Calculated properties

## AlN (space group P6$_3$mc, No. 186), ordered alloy with C substituting for 1 of 8 Al atoms, B4 parent lattice, cell formula Al$_7$CN$_8$, cell symmetry P3m1, total charge 0, shear plane (10$\bar{1}$0), shear direction [$\bar{1}$2$\bar{1}$0], all other stresses zero
DFT (r2SCAN) results
remark: run without spin, though a magnetic state lies lower at the highest stress
strain energy (at 1.4% shear strain): 0.7 meV/atom
strain energy (at 3.5% shear strain): 4.5 meV/atom
strain energy (at 7% shear strain): 17.8 meV/atom
strain energy (at 10.5% shear strain): 39.4 meV/atom
strain energy (at 14% shear strain): 68.6 meV/atom
strain energy (at 17.5% shear strain): 104.1 meV/atom